Simulation summary

adsorbate-free GaAs(001) with the c(4×4)α structure, reaction GaCl3(g) → GaCl2* + Cl* (dissociative adsorption; GaCl2 goes to the As atom and Cl to the Ga atom) at the two atoms of one dimer (bare Ga and bare As), the dimer is the middle one of its block, 1.28 nm² cell | r2SCAN+rVV10 | Ga-As distance at the transition state (a bond that the reaction forms) 2.84 Å | Cl-Ga distance at the transition state (a bond that the reaction forms) 2.24 Å | Ga-Cl distance at the transition state (a bond that the reaction breaks) 2.95 Å | lower bound on the transition state's imaginary frequency 61 cm-1